Computed values

Ti2Ge3 (space group Cmce, #64), (130) face | r2SCAN meta-GGA | E_surf: 1.32 J m-2
MnGd3O7 (space group Cmcm, #63) | r2SCAN meta-GGA | maximum local moment m_max: 6.85 μB | volume magnetization μ_0M: 1.96 T | absolute spin polarisation at the Fermi level: 100 % | lowest energy among non-FM spin configurations, referenced to FM: 9 meV per magnetic atom
Pd3Ge (space group I4/mcm), (301) surface | r2SCAN meta-GGA | E_surf: 1.46 J m-2
VZrCl6 (space group P-31m, #162) | r2SCAN+D4 | bulk modulus B: 13 GPa
Ni4CaO8 (space group R-3m, #166), (01-18) face | r2SCAN meta-GGA | E_surf: 0.91 J m-2
CsCl-type RhMg (space group Pm-3m, #221) | r2SCAN meta-GGA | theoretical density: 7.16 g/cm^3 | cohesive energy (E_coh): 4.04 eV per atom | N(E_F): 0.449 per eV per atom
Bi5MnLa3 (space group P63/mcm, #193) | r2SCAN meta-GGA | modulus of elasticity in shear: 18 GPa | Young modulus: 48 GPa
Sr3Sc2O6 (space group R-3c) | r2SCAN meta-GGA | theoretical density: 4.76 g/cm^3 | energy above the convex hull of competing phases: 25 meV per atom | cohesive energy (E_coh): 6.15 eV per atom
Sn2AuP (space group R-3m, #166) | r2SCAN meta-GGA | heat of formation: -0.06 eV per atom
GaBe2CuSe4 (space group I-42m, #121) | r2SCAN meta-GGA | bulk modulus B: 75 GPa
Mn3W3C (space group Fd-3m, #227) | r2SCAN meta-GGA | magnetic moment: 0.44 Bohr magnetons per atom
NiCeBC (space group P4/nmm, #129) | r2SCAN meta-GGA | heat of formation: -0.50 eV per atom